DFT results

When the reaction CH3C(O)2CHC(CH2)O* + O* → CH3C(O)2CC(CH2)O* + OH* on Rh(211) is calculated with harmonic transition-state theory on optB88-vdW//rev-vdW-DF2 (remark: the same calculation in rev-vdW-DF2 missed its lab check on barriers), the log10 of the forward rate constant in site⁻¹ s⁻¹ at 200 °C and unit coverages is -3.5, the log10 of the forward rate constant in site⁻¹ s⁻¹ at 300 °C and unit coverages is -0.6, the log10 of the forward rate constant in site⁻¹ s⁻¹ at 400 °C and unit coverages is 1.4 and the log10(k_rev/s⁻¹) at 300 °C, per site at unit coverages is -2.0.
When Ru(CH3)(CO)* dissociation into Ru(CH3)* and CO* on Ru(0001) is calculated with harmonic transition-state theory on rev-vdW-DF2 (remark: this method missed its lab check on barriers), the 200 °C forward rate constant, log10(k/s⁻¹) is 10.1, the 300 °C forward rate constant, log10(k/s⁻¹) is 10.6, the 400 °C forward rate constant, log10(k/s⁻¹) is 11.0 and the log10(k_rev/s⁻¹) at 300 °C, per site at unit coverages is 8.9.
When loss of a C atom from CH2C* to the Mo(111) surface, leaving CH2* + C* is calculated with harmonic transition-state theory on rev-vdW-DF2 (remark: this method missed its lab check on barriers), the 200 °C forward rate constant, log10(k/s⁻¹) is 4.6, the 300 °C forward rate constant, log10(k/s⁻¹) is 6.1, the 400 °C forward rate constant, log10(k/s⁻¹) is 7.1 and the log10(k_rev/s⁻¹) at 300 °C, per site at unit coverages is 7.5.
We ran harmonic transition-state theory on rev-vdW-DF2 on the elementary step CH3N(CH)CH2* + * → CH3N(CH)CH* + H* on Ir(111) (remark: this method missed its lab check on barriers) and found that its 200 °C forward rate constant, log10(k/s⁻¹) is 9.1, its 300 °C forward rate constant, log10(k/s⁻¹) is 9.9, its 400 °C forward rate constant, log10(k/s⁻¹) is 10.6 and its log10(k_rev/s⁻¹) at 300 °C, per site at unit coverages is 6.8.
When CH3NC(CH3)N* + O* → CH3C(N)NCH2* + OH* on Cu(111) is calculated with harmonic transition-state theory on optB88-vdW//rev-vdW-DF2 (remark: the same calculation in rev-vdW-DF2 missed its lab check on barriers), the log10 of the forward rate constant in site⁻¹ s⁻¹ at 200 °C and unit coverages is 4.9, the log10 of the forward rate constant in site⁻¹ s⁻¹ at 300 °C and unit coverages is 6.2, the log10 of the forward rate constant in site⁻¹ s⁻¹ at 400 °C and unit coverages is 7.1 and the log10(k_rev/s⁻¹) at 300 °C, per site at unit coverages is 7.7.
When the dissociation of adsorbed cyclo[CH2CH2CHCHCH] into adsorbed CpH and H on the Al/Co-terminated CoAl(110) surface is calculated with harmonic transition-state theory on optB88-vdW//rev-vdW-DF2 (remark: the same calculation in rev-vdW-DF2 missed its lab check on barriers), the 200 °C forward rate constant, log10(k/s⁻¹) is 8.3, the 300 °C forward rate constant, log10(k/s⁻¹) is 9.0, the 400 °C forward rate constant, log10(k/s⁻¹) is 9.5 and the log10(k_rev/s⁻¹) at 300 °C, per site at unit coverages is 3.1.
We ran harmonic transition-state theory on rev-vdW-DF2 on the reaction AlH(iPr-amd)* → Al(iPr-amd)* + H* on Co(0001) (iPr-amd: N,N'-diisopropylacetamidinate) (remark: this method missed its lab check on barriers) and found that its 200 °C forward rate constant, log10(k/s⁻¹) is 11.1, its 300 °C forward rate constant, log10(k/s⁻¹) is 11.4, its 400 °C forward rate constant, log10(k/s⁻¹) is 11.6 and its log10(k_rev/s⁻¹) at 300 °C, per site at unit coverages is -1.5.
When the dissociation of SiClOC(CH3)(CHC(CH3)(O))* into SiOC(CH3)(CHC(CH3)(O))* and Cl* on Si-terminated IrSi(011) (lattice parameters b < a < c) is calculated with harmonic transition-state theory on optB88-vdW//rev-vdW-DF2 (remark: the same calculation in rev-vdW-DF2 missed its lab check on barriers), the 200 °C forward rate constant, log10(k/s⁻¹) is 7.8, the 300 °C forward rate constant, log10(k/s⁻¹) is 8.6, the 400 °C forward rate constant, log10(k/s⁻¹) is 9.2 and the log10(k_rev/s⁻¹) at 300 °C, per site at unit coverages is 11.5.
When the reaction Ni(CH2CHCH2)(Cp)* + H* → Ni(Cp)* + CH3CHCH2* on Al/Ni-terminated NiAl(110) is calculated with harmonic transition-state theory on rev-vdW-DF2 (remark: this method missed its lab check on barriers; the path may rise further; only an estimate, as no saddle converged), the log10 of the forward rate constant in site⁻¹ s⁻¹ at 200 °C and unit coverages is 3.4, the log10 of the forward rate constant in site⁻¹ s⁻¹ at 300 °C and unit coverages is 4.8, the log10 of the forward rate constant in site⁻¹ s⁻¹ at 400 °C and unit coverages is 5.8 and the log10(k_rev/s⁻¹) at 300 °C, per site at unit coverages is -7.2.
We ran harmonic transition-state theory on optB88-vdW//rev-vdW-DF2 on H atom transfer from adsorbed CH2NH to the Si-terminated (112) surface of tetragonal MoSi2, leaving CH2N* (remark: the same calculation in rev-vdW-DF2 missed its lab check on barriers) and found that its 200 °C forward rate constant, log10(k/s⁻¹) is 1.3, its 300 °C forward rate constant, log10(k/s⁻¹) is 3.3, its 400 °C forward rate constant, log10(k/s⁻¹) is 4.7, its log10(k_rev/s⁻¹) at 300 °C, per site at unit coverages is 0.8 and its log10 of the probability of reaction per surface impingement from the gas at 300 °C is -0.1.
We ran harmonic transition-state theory on r2SCAN+rVV10//rev-vdW-DF2 on breakdown of Ir(C2H4)(CO)3 already adsorbed on Al/Ir-terminated IrAl(110) into Ir(CO)3* and C2H4* (remark: the same calculation in rev-vdW-DF2 missed its lab check on barriers; the barrier may be too low, as DFT didn't follow the whole path; the barrier may be far too high, as the path may not begin at the reactant's lowest pose) and found that its 200 °C forward rate constant, log10(k/s⁻¹) is 4.9, its 300 °C forward rate constant, log10(k/s⁻¹) is 6.5, its 400 °C forward rate constant, log10(k/s⁻¹) is 7.6 and its log10(k_rev/s⁻¹) at 300 °C, per site at unit coverages is 1.5.
When the CHOH* → COH* + H* step on the Ni-terminated δ-Ni2Si(100) slab (axes b < a < c) is calculated with harmonic transition-state theory on optB88-vdW//rev-vdW-DF2 (remark: the same calculation in rev-vdW-DF2 missed its lab check on barriers), the 200 °C forward rate constant, log10(k/s⁻¹) is 5.6, the 300 °C forward rate constant, log10(k/s⁻¹) is 7.0, the 400 °C forward rate constant, log10(k/s⁻¹) is 8.0 and the log10(k_rev/s⁻¹) at 300 °C, per site at unit coverages is 9.5.
We ran harmonic transition-state theory on RPBE//rev-vdW-DF2 on the reaction CH2NC(CH3)NC* → CHNC(CH3)NC* + H* on Co/Si-terminated CoSi(100) and found that its 200 °C forward rate constant, log10(k/s⁻¹) is 3.8, its 300 °C forward rate constant, log10(k/s⁻¹) is 5.4, its 400 °C forward rate constant, log10(k/s⁻¹) is 6.6 and its log10(k_rev/s⁻¹) at 300 °C, per site at unit coverages is 9.1.
We ran harmonic transition-state theory on rev-vdW-DF2 on Ti(CH3CH(CH2)CH3)I3* dissociation to TiI3* and CH3CH(CH2)CH3* on Al-terminated Al3Ti(110) (remark: this method missed its lab check on barriers; the program warned about an electronic state) and found that its 200 °C forward rate constant, log10(k/s⁻¹) is 8.4, its 300 °C forward rate constant, log10(k/s⁻¹) is 9.2, its 400 °C forward rate constant, log10(k/s⁻¹) is 9.7 and its log10(k_rev/s⁻¹) at 300 °C, per site at unit coverages is 7.3.
We ran harmonic transition-state theory on optB88-vdW//rev-vdW-DF2 on the reaction CH3CCH2N(CH3)CH3* → N(CH3)2* + CH3CCH2* on Ni/Si-terminated NiSi(111) (remark: the same calculation in rev-vdW-DF2 missed its lab check on barriers) and found that its 200 °C forward rate constant, log10(k/s⁻¹) is 5.4, its 300 °C forward rate constant, log10(k/s⁻¹) is 7.0, its 400 °C forward rate constant, log10(k/s⁻¹) is 8.1 and its log10(k_rev/s⁻¹) at 300 °C, per site at unit coverages is -4.8.